Calculated properties

DFT-r2SCAN run on FeCo5 [Cmmm] finished: density = 8.83 g/cm³, energy above competing phases = 63 meV/atom, cohesive energy = 4.73 eV/atom, states at Fermi level = 0.57 per eV per atom
r2SCAN+rVV10 run on Ga3AsTe3 [Cm] finished: density = 5.59 g/cm³, energy above competing phases = 22 meV/atom, cohesive energy = 3.19 eV/atom
DFT-r2SCAN run on BiCuOTe [P4/nmm] finished: density = 8.84 g/cm³, energy above competing phases = 24 meV/atom, cohesive energy = 3.42 eV/atom
r2SCAN+rVV10 run on TlDyTe4 [P4/nbm] finished: density = 7.42 g/cm³, energy above competing phases = 5 meV/atom
r2SCAN+rVV10 run on BaTe3 [P-421m] finished: density = 6.14 g/cm³, energy above competing phases = -9 meV/atom, cohesive energy = 3.49 eV/atom
DFT-r2SCAN run on MgNiSi2O6 [C2/c] finished: density = 3.91 g/cm³, energy above competing phases = 17 meV/atom, cohesive energy = 5.92 eV/atom
DFT-r2SCAN run on Zr4Al3Ge [Pmm2] finished: density = 5.47 g/cm³, energy above competing phases = 47 meV/atom, cohesive energy = 5.30 eV/atom, states at Fermi level = 0.58 per eV per atom
r2SCAN+U run on sarcopside-type Ni3(PO4)2 [P21/c] finished: density = 4.38 g/cm³, energy above competing phases = -31 meV/atom
r2SCAN+rVV10 run on defect chalcopyrite HgGa2S4 finished: density = 4.96 g/cm³, energy above competing phases = -26 meV/atom, cohesive energy = 3.41 eV/atom [experiment: density = 4.95 g/cm³ (direct experimental density, not x-ray)]
DFT-r2SCAN run on Tb4Ag4Al8H [P2], non-spin-polarized finished: density = 6.70 g/cm³, states at Fermi level = 0.302 per eV per atom
DFT-r2SCAN run on Cu8Si [I4/mmm] finished: density = 8.60 g/cm³, energy above competing phases = 16 meV/atom, cohesive energy = 4.01 eV/atom, states at Fermi level = 0.28 per eV per atom
DFT-r2SCAN run on Y2Ni3IrGe4 [P4mm] finished: density = 8.48 g/cm³, energy above competing phases = 51 meV/atom, cohesive energy = 5.20 eV/atom, states at Fermi level = 0.52 per eV per atom
DFT-r2SCAN run on chalcocyanite (CuSO4) finished: density = 3.89 g/cm³, energy above competing phases = -62 meV/atom, cohesive energy = 4.25 eV/atom [experiment: density = 3.902 g/cm³ (chalcocyanite, synthetic, from X-ray cell), cohesive energy = 2385.2 kJ/mol, or 4.1201 eV per atom (298 K)]
DFT-r2SCAN run on NbO [Pm-3m] finished: density = 7.23 g/cm³, cohesive energy = 6.85 eV/atom, states at Fermi level = 0.346 per eV per atom [experiment: density = 7.26 g/cm³ (fcc), cohesive energy = 7.3 eV per atom (heat of atomization of crystalline solid)]
DFT-r2SCAN run on tetragonal Mn2B [I4/mcm] finished: density = 7.30 g/cm³, energy above competing phases = 40 meV/atom, cohesive energy = 4.49 eV/atom, states at Fermi level = 0.30 per eV per atom [experiment: density = 7.2 g/cm³ (CuAl2 type, directly measured, not X-ray, direct density measurement)]
DFT-r2SCAN run on Pd6AuZn [Fm-3m] finished: density = 12.45 g/cm³, energy above competing phases = 17 meV/atom, cohesive energy = 3.88 eV/atom, states at Fermi level = 0.96 per eV per atom
DFT-r2SCAN run on Ba3Ti2O6 [I4/mmm] finished: density = 5.80 g/cm³, energy above competing phases = 48 meV/atom, cohesive energy = 6.05 eV/atom, states at Fermi level = 0.29 per eV per atom
r2SCAN+rVV10 run on Na2Cu(C3H2O3N3)4·6H2O [P-1] finished: density = 2.10 g/cm³, energy above competing phases = 37 meV/atom, cohesive energy = 4.76 eV/atom
DFT-r2SCAN run on CeMnGe [P4/nmm] finished: density = 6.77 g/cm³, energy above competing phases = -33 meV/atom, cohesive energy = 4.34 eV/atom, states at Fermi level = 0.32 per eV per atom
rev-vdW-DF2 run on Bi2SiTe4 [R-3m] finished: density = 7.13 g/cm³, energy above competing phases = 88 meV/atom
r2SCAN+rVV10 run on hexagonal GeSb4Te7 [P-3m1] finished: density = 6.35 g/cm³, energy above competing phases = 2 meV/atom, cohesive energy = 2.85 eV/atom [experiment: density = 6.503 g/cm³ (trigonal, calculated from lattice parameters)]
r2SCAN+rVV10 run on ZrSi2O6 [C2/c] finished: density = 3.54 g/cm³, energy above competing phases = 72 meV/atom, cohesive energy = 6.90 eV/atom
DFT-r2SCAN run on Ga2Al4O9 [C2/m] finished: density = 4.48 g/cm³, energy above competing phases = 10 meV/atom, cohesive energy = 5.93 eV/atom
vdW-DF3-opt2 run on Na2ZrN2 [P-3m1] finished: density = 3.24 g/cm³, energy above competing phases = 136 meV/atom, states at Fermi level = 0.23 per eV per atom